Calculated properties

PBEsol on rescaled r2SCAN geometries run on Ir (Fm-3m), cleavage through a sheet of Ti on Ir sites in the (111) plane, 3.91 Ti per nm² or 1 per 4 primitive cells of the plane, neutral cell, cut between atomic planes 2.22 Å apart (remark: not checked against measurements) finished: change in rigid work of separation per Ti atom relative to the pure crystal = 0.50 eV, critical stress σc for rigid cleavage, estimated at the r²SCAN peak-stress opening = 44.8 GPa, relative change in cohesive strength vs. the pure crystal (estimated at the r2SCAN peak-stress separation) = 0.2 %